Computed values

compound & symmetry & system & theory & remark & result \\
\hline
gas-phase dissociation SnCl2(thf) → SnCl(thf) + Cl & - & thf: tetrahydrofuran & PBE0-D3(BJ)//ωB97X-D3(BJ) & not checked against measurements & bond dissociation energy at 0 K 4.10 eV \\
periclase (magnesium oxide) & - & substitutional germanium on the magnesium site ($\mathrm{Ge_{Mg}}$) & DD-RSH-CAM & a further charge may be stable & highest stable charge 2 e; lowest stable charge 0.00 e \\
single Ir adatom on 4H-SiC(0001), with one H on each top Si atom & - & surface reaction allowed & rev-vdW-DF2 & the same calculation in r2SCAN+rVV10 missed its lab check; it reacts with the surface, and a lower structure may well be missing & binding energy against the free atom (positive if bound) 4.88 eV \\
diamond cubic Si & Fd-3m & Sb on Si's site next to interstitial F, in its lowest form at each charge & HSE06 hybrid DFT & - & relaxation volume (charge 0) 18.8 Å³; slope of the formation energy with tensile biaxial strain in the (001) plane (charge 0) -145 meV/%; slope of the formation energy with tensile strain under uniaxial stress along [110] (charge 0, minimum over orientations) -69 meV/%; slope of the formation energy with tensile strain under uniaxial stress along [110] (charge 0, maximum over orientations) -66 meV/% \\
amorphous In-Ga-Zn oxide (In:Ga:Zn = 3:2:1) & - & In atom (bonded to 6 O; 3.77 Å from the defect) at an O vacancy (charge 0; the missing O was bonded to 2 In and 2 Ga; nearest metals In at 1.9 Å, Ga at 2.2 Å, In at 2.3 Å, Ga at 2.4 Å and In at 2.9 Å) & r2SCAN meta-GGA & such values missed their lab check, which had only other elements; a learned potential made the glass & quadrupole coupling C_Q of ¹¹⁵In 250 MHz; field-gradient asymmetry η 0.60 \\
the aqueous oxidation of the Ge-Sn bond of GeH3-SnH3 (a cluster model of GeSn) by peracetic acid & - & 3 further explicit waters, etchant at 1 mol/L, one-step oxidation & r²SCAN-D4/SMD//B3LYP-D4 & this method missed its lab check; the change with temperature is unreliable; B3LYP-D4 and ωB97M-V disagree, so the saddle may be misplaced & log10 of the Eyring rate per bond in s⁻¹ (80 °C, 1 mol/L of etchant) -0.3 \\
the transition state of the gas-phase abstraction Pt(acac)2 + H → Pt(CH3C(O)CHC(CH2)O)(acac) + H2 & - & doublet path; acac: acetylacetonate & ωB97X-D3(BJ) & - & C-H distance (breaking bond) 1.32 Å; C-H Mayer bond order (breaking bond) 0.51; H-H distance (forming bond) 0.97 Å; H-H Mayer bond order (forming bond) 0.48 \\
methyl-terminated OSG (SiCOH) with Me/Si ≈ 0.33 (Si$_{30}$C$_{10}$O$_{55}$H$_{30}$ cell) & - & reaction Si-CH3 + NH3 → Si-NH2 + CH4 of one molecule with one Si-CH3 bond, site selected as typical, Si–C distance 1.83 Å, first shell of 3 O and 1 C for the attacked Si, 3 H and 1 Si for the leaving C, Si–C–neighbor angles 108°, 112°, 113° & PBE0-D3(BJ) on r²SCAN+rVV10 geometries & the glass is a bond-switching model & calculated gap of the cell at Γ (before the molecule comes) 7.95 eV; calculated gap of the cell at Γ (with the molecule beside it, before it reacts) 6.83 eV; calculated gap of the cell at Γ (at the transition state) 6.34 eV; calculated gap of the cell at Γ (in the product) 7.04 eV \\
Mg-doped polar orthorhombic HfO$_2$ (Pca2₁) with Mg on 3.12% of cation sites and charge-compensating vacancies on 1.56% of O sites & - & (111) epitaxial film, +3% biaxial strain, alloy modeled by one Hf$_{31}$MgO$_{63}$ SQS & r²SCAN+rVV10 & - & density 9.952 g/cm³; effective polar phonon frequency 266 cm-1 \\
O vacancy in a-In$_2$O$_3$ & - & sample-averaged, Fermi level at the conduction band minimum (n-type limit), ½O$_2$ reference & HSE06 hybrid DFT & a learned potential made the glass; not checked against measurements & formation energy at the most stable site (charge +2) 1.02 eV; formation energy at the most stable site (charge 0) 2.26 eV \\
amorphous In-Zn oxide (In:Zn = 1:2) & - & Zn atom (bonded to 4 O; 2.60 Å from the defect) at interstitial H (charge -1; as a hydroxyl; nearest metals Zn at 2.5 Å, Zn at 2.5 Å, Zn at 2.6 Å, Zn at 2.6 Å and In at 2.7 Å) & LAK on r²SCAN geometries & such values missed their lab check; a learned potential made the glass; it may ionize in a larger cell; metals trap two of the electrons, and in HSE06 such forms are almost never as stable as charge +1 & quadrupole coupling C_Q of ⁶⁷Zn 36.0 MHz \\
the reaction SiClN(C(CH3)(NCH3))(CH3)* → SiN(C(CH3)(NCH3))(CH3)* + Cl* on Ni-terminated δ-Ni2Si(100) (axes b < a < c) & - & - & rev-vdW-DF2 & the surface itself rearranges & Si-Cl distance in the transition state (breaking bond) 2.65 Å; magnitude of the transition state's imaginary frequency (rigid slab) 27 cm-1; net Bader charge on the adsorbate in the transition state -0.08 e; zero-point correction to the forward barrier 0.00 eV \\
trimolybdenum silicide & Pm-3n & free-standing (100) slab, 0.67 nm thick,, 5 atomic layers thick, with two Mo/Si-terminated surfaces & r2SCAN meta-GGA & not checked against measurements & excess energy over the bulk crystal (0 K, surplus atoms referred to diamond Si) 0.674 eV/atom; excess energy per nominal surface area (0 K, surplus atoms referred to diamond Si) 2.49 J/m² \\
formation of Ir(1,5-COD)* and cyclo[CCHCHCHCH]* from Ir(cyclo[CCHCHCHCH])(1,5-COD)* on Ir(111) & - & cod: 1,5-cyclooctadiene & optB88-vdW//rev-vdW-DF2 & the same calculation in rev-vdW-DF2 missed its lab check; the saddle has no imaginary mode on a rigid slab & activation barrier from the adsorbed reactant 0.54 eV \\
the first transition state in the aqueous oxidation of the Si-Ge bond of SiH2(GeH3)-GeH3 (a cluster model of SiGe) by H2O2 & - & 3 further explicit waters, etchant at 1 mol/L, multistep oxidation; at this point: Si-O forms and 2 H transfers & B3LYP-D4/C-PCM & - & Si-Ge distance (bond to the leaving group) 2.409 Å; magnitude of the imaginary frequency 498 cm-1; Si-O distance (forming bond) 1.957 Å; angle between the forming bond and the bond to the leaving group 86 degrees \\
hexagonal GaN (P63mc) in which O substitutes for 1.39% of the N (dopant concentration 6.1×10²⁰ cm⁻³) & - & neutral dopants in a periodic supercell, undoped r2SCAN lattice parameters, without SOC & r2SCAN meta-GGA & the same calculation in HSE06 missed its lab check & rise of the absorption edge (undoped host with as many electrons in rigid bands) 1.088 eV; optical effective mass (undoped host with as many electrons in rigid bands) 0.370 m_e; unscreened plasma energy (undoped host with as many electrons in rigid bands) 1.51 eV \\